Q: What does GGA-PBE give for Ge1 Si1 (space group P6₃/mmc, No. 194)?
A: The formation energy is 0.3 eV per atom.

Q: What does SCAN give for Sn1 Te2 Zn1 (space group R-3m, No. 166) (remark: doubtful: it includes the strain energy of another functional's geometry)?
A: The formation energy is -0.2 eV per atom.

Task: estimate the MACE-MPA-0 (machine-learned potential) result for In3GaN4 (space group P3m1).
Answer: formation energy -0.1 eV per atom

Q: What does GGA-PBEsol give for SnPb4Ge5 (space group I-4)?
A: The formation energy is 0.2 eV per atom.

Q: What does vdW-DF-cx give for Mg1 O2 Sn1 (space group P3m1, No. 156)?
A: The formation energy is -1.8 eV per atom.

Task: estimate the PET-OMAD-S (machine-learned potential) result for C1 Si1 Ta1 Zr1 (space group R3m, No. 160).
Answer: formation energy -0.7 eV per atom

Task: estimate the GGA-PBE result for Ca1 O6 Pb1 Ti1 Zr1 (space group F-43m, No. 216).
Answer: formation energy -2.7 eV per atom

Task: estimate the GGA-PBE result for Co3 Ge2 Mn1 (space group Pnma, No. 62).
Answer: formation energy -0.1 eV per atom

Task: estimate the SevenNet-l3i5 (machine-learned potential) result for Al1 Ga2 O6 Sc1 (space group R3, No. 146).
Answer: formation energy -2.5 eV per atom

Task: estimate the SCAN result for B5 N3 Sb2 (space group R3m, No. 160) (remark: doubtful: it includes the strain energy of another functional's geometry).
Answer: formation energy 0.3 eV per atom

Task: estimate the rSCAN result for O6 Sn2 Ti1 Zr1 (space group Fm-3m, No. 225) (remark: doubtful: it includes the strain energy of another functional's geometry).
Answer: formation energy -2.5 eV per atom

Q: What does GGA-PBE give for Ga1 In7 N8 (space group Pmm2, No. 25) (remark: doubtful: it includes the strain energy of another functional's geometry)?
A: The formation energy is 0.1 eV per atom.

Task: estimate the r²SCAN result for O7 Sb2 Sn2 (space group Fd-3m, No. 227).
Answer: formation energy -1.5 eV per atom

Q: What does GGA-PBE give for Fe3 Nb1 (space group Fm-3m, No. 225)?
A: The formation energy is -0.1 eV per atom.

In experiments on Al1 Cu1 (C2/m), the formation enthalpy is -9.8 kcal/mol (298 K).
Q: What does RPBE give for Al1 Cu1 (space group P4/nmm, No. 129)?
A: The formation energy is -0.1 eV per atom.

Experiment gives Cl6 Rb2 Sn1 (Fm-3m) a formation enthalpy of -1529 kJ/mol (single crystal, 298 K).
Q: What does r²SCAN give for Cl6 Rb2 Sn1 (space group Fm-3m, No. 225) (remark: doubtful: it includes the strain energy of another functional's geometry)?
A: The formation energy is -1.7 eV per atom.